DFT results

Within HSE06+D3, MgGeI2Br2 [R-3m] is found to have a calculated Eg of 2.83 eV.
NaSr₇Ag₈(AsO₄)₈ [Cm] was studied in hybrid DFT (HSE06), where its calculated Eg equals 0.70 eV.
Within hybrid DFT (HSE06), alpha-Al2O3 [R-3c] is found to have a calculated Eg of 8.16 eV. As measured, Al2O3 (R-3c) has a band gap of 8.8 eV (α (sapphire)).
Within r2SCAN+U, orthorhombic CaZrO3 [Pnma] is found to have a calculated Eg of 4.58 eV.
HgNi₇C₃₂O₃₂ [R3] was studied in hybrid DFT (HSE06), where its calculated Eg equals 4.21 eV.
CdSb₂Se₄ [C2/m] was studied in hybrid DFT (HSE06), where its calculated Eg equals 1.40 eV.
La₂Te₂S [Pnma] was studied in evGW0, where its calculated Eg equals 1.04 eV.
Ag8CoSn3Te4S8 [Fmm2] was studied in r2SCAN+rVV10, where its calculated Eg equals 0.00 eV.
ordered GeTe₀.₈₇₅S₀.₁₂₅ [R3m] was studied in r2SCAN+rVV10, where its calculated Eg equals 0.40 eV.
Within hybrid DFT (HSE06), Tl₈SeS₇O₂₄F₈ [Cm] is found to have a calculated Eg of 5.50 eV.
Within hybrid DFT (HSE06), Sn₇TaW₈O₃₂ [P1] is found to have a calculated Eg of 0.00 eV.
Sr₁₂BiCu₁₂Sc₁₁Se₃₆ [C2/m] was studied in DFT (r2SCAN), where its calculated Eg equals 1.04 eV.
Li₂CdCl₄ [Imma] was studied in hybrid DFT (HSE06), where its calculated Eg equals 5.17 eV.
MgSnP2 [I-42d] was studied in HSE06 with spin-orbit coupling, where its calculated Eg equals 2.09 eV.
Sr₂PtTiO₆ [I4/m] was studied in hybrid DFT (HSE06), where its calculated Eg equals 2.64 eV.
Within hybrid DFT (HSE06), CsLuCdTe₃ [Cmcm] is found to have a calculated Eg of 2.19 eV.